| crystal | symmetry | method | remark | total magnetic moment per atom [μB per atom] |
|---|---|---|---|---|
| Zn11Na2S12 | P-4m2, tetragonal | r2SCAN | - | 0.00 |
| ordered Na0.5Li0.5Mg2Al5Te10 | I-4, tetragonal | r2SCAN+rVV10 | - | 0.00 |
| BaAl2HfO6 | C2/c | r2SCAN | - | 0.00 |
| Al7Zn16Ag7Tl2Te32 | Cm, monoclinic | r2SCAN | - | 0.00 |
| Cu2Ni2Mo3O12 | C2/c | r2SCAN+U | the magnetic order is undecided | 0.21 |
| Pt2Ni3Co | C2/m, monoclinic | r2SCAN | - | 0.84 |
| Hf2ScCdN2 | P63/mmc, hexagonal | r2SCAN | - | 0.00 |
| MoLiP | Pmmn, orthorhombic | r2SCAN | - | 0.00 |
| TiIn2O5 | Cmcm, orthorhombic | HSE06 | - | 0.00 |
| La3KB24 | Im-3m, cubic | r2SCAN | - | 0.00 |
| SnAl2InAu2 | P4/nmm, tetragonal | r2SCAN | - | 0.00 |
| B-type Y2O3 | - | HSE06 | - | 0.00 |
| BiPbBaSbO6 | R3, rhombohedral | r2SCAN | - | 0.00 |
| Mg6ZnAlSbTe7 | Pmn21 | r2SCAN+rVV10 | - | 0.00 |
| SnInPt | P4/nmm, tetragonal | r2SCAN | - | 0.00 |
| HgFe6Mn | P4/nmm, tetragonal | r2SCAN | the magnetic order is undecided | 2.48 |